Calculated properties

| compound | space group | functional | formation energy [eV/atom] |
|---|---|---|---|
| TaNb<sub>2</sub>Ti<sub>2</sub>N<sub>5</sub> | P3m1 | optB88-vdW | -1.48 |